Computed values

Calculations on the Mn-Sn-Al compound Mn₃Sn₂Al (space group Cmmm) with PBEsol (remark: not the ground state; doubtful: two programs disagree under PBEsol) yield a spin polarization around the Fermi energy of -30.67 %.
Calculations on thallium iridium oxide (Tl₄IrO₄) (space group C2/m) with r2SCAN yield a spin polarization around the Fermi energy of -77.38 % and a largest local spin magnetic moment μ_spin of 1.331 μ_B.
Calculations on the Mn-Co-Sn compound Mn₂CoSn (space group F-43m) (+2% biaxial strain in the (111) plane, other dimensions held) with optB88-vdW (remark: doubtful: the run may have ended in a false, metastable or unconverged electronic or spin state) yield a spin polarization around the Fermi energy of -59.78 % and a largest local spin magnetic moment μ_spin of 3.438 μ_B.
With PBEsol, we obtain for the Sc-Ti-Nb-In compound Sc₄TiNbIn₆ (space group I4/mmm) a spin polarization around the Fermi energy of 17.92 % and a largest local spin magnetic moment μ_spin of 0.396 μ_B.